DFT results

Compound, System, Method, Remark, Result
zircon-type hafnium silicate, "Si-site vacancy (VSi), charge +2, spin 2, about Cs symmetry, nucleus: O with 1 O at 1.32 Å and 2 Hf at 2.27 to 2.81 Å, 5.44 Å from the atom with the most spin", r²SCAN on HSE06 geometries, "a lower, rearranged state exists; the state is in doubt", oxygen-17 quadrupole coupling constant (QCC) -13.4 MHz; integrated spin magnetization in the atom's Voronoi volume 0.491 electrons
rutile (titanium dioxide), "substitutional Ru on the Ti site (RuTi), net spin 1 μB at charge +3 and 2 μB at charge +2", hybrid DFT (HSE06), depends on the cell's size; such energies were too low in their lab check, "vertical PL energy, conduction band electron captured by the defect at q = +3 2.18 eV"
amorphous Ga-Zn-O with Ga:Zn = 5:1, "O atom (of a hydroxyl; neighbours Ga at 1.92 Å (which has 5 O), Zn at 2.04 Å (5 O); H at 0.963 Å; 0.96 Å from the defect) at interstitial H (charge -1; as a hydroxyl; nearest metals Zn at 2.5 Å, Ga at 2.5 Å, Ga at 2.5 Å, Ga at 2.6 Å and Ga at 2.8 Å)", DFT (r2SCAN), such values missed their lab check; a learned potential made the glass; metals trap two of the electrons; includes a lasting rearrangement of the glass, C_Q (e²qQ/h) of ¹⁷O -7.33 MHz; asymmetry parameter of the nuclear quadrupole interaction 0.83
reaction C2H6* → 2 CH3* on Al/Cu-terminated θ-CuAl2(101), -, harmonic transition-state theory on RPBE//rev-vdW-DF2, "the reactant is unbound in this method, so this means little", log10 of the forward rate constant in s⁻¹ at 200 °C -12.1; log10 of the forward rate constant in s⁻¹ at 300 °C -7.7; log10 of the forward rate constant in s⁻¹ at 400 °C -4.7
reaction of TiF3-NHTi(OH)3 (a model cluster for the oxidized titanium nitride surface) with H2O2 in water that breaks the Ti–N bond without O–O cleavage, "3 further explicit waters, etchant at 1 mol/L, a path on which the metal first binds the new group", ωB97M-V/SMD//B3LYP-D4, "this method missed its lab check; includes the metal's uptake of water; the metal may hold too few waters; forms with a further bridge, which can be much lower, were left out", "free-energy change from the separated reactants to the third intermediate at 25 °C (scissile bond intact, incoming non-water group coordinated to the metal) -104.7 kJ/mol; Gibbs free energy of the fourth transition state (Ti-N bond cleavage) relative to the separated reactants at 25 °C -88.2 kJ/mol; product-complex free energy at 25 °C, referenced to the free reactants -173.3 kJ/mol"
amorphous In-Zn-O with In:Zn = 1:5, "O atom (bonded to 1 In and 2 Zn at 1.94 to 2.15 Å), defect-free, quenched sample 5", HSE06 on r²SCAN geometries, such values missed their lab check; a learned potential made the glass, C_Q (e²qQ/h) of ¹⁷O 2.40 MHz
gallium phosphide, "substitutional Mo on the Ga site (MoGa), charge -1, atom: Ga with 4 P at 2.36 to 2.37 Å, 3.8 Å from the defect", HSE06 ΔSCF on r²SCAN geometries, "such values missed their lab check, which had only other elements; one k-point can split like atoms by about 0.3 eV", binding-energy shift of the Ga 2p photoemission peak from its position in the defect-free material -0.46 eV
amorphous Si3N4 with 4.3 NH2 and 4.3 NH per nm², "etch step (*N)2SiF2 + HF(g) + HF(g) → (*N)SiF3 + *NH + HF(g) (HF breaking the Si-N back bond, with a second HF as the proton's relay; once the site has reacted with 1 HF), at the Si that starts bonded to F at 1.59, F at 1.60, N at 1.71 and N at 1.73 Å, whose 1.71 Å bond breaks, 1.16 nm² cell", transition-state theory on RPBE//r²SCAN+rVV10, "r2SCAN+rVV10 missed its lab check on barriers; a higher saddle may lie on the way; a proton is already shared or passed in the adsorbed state; its edge-sharing tetrahedra may be unusually reactive; one patch of a glass that a learned potential made; one site of one small amorphous model; the surface is metastable, as it has a lower form", log10(k/s⁻¹) for barrier crossing from the adsorbed state at 25 °C -6.3; log10(k/s⁻¹) for barrier crossing from the adsorbed state at 250 °C 1.9; log10(k/s⁻¹) for barrier crossing from the adsorbed state at 600 °C 6.2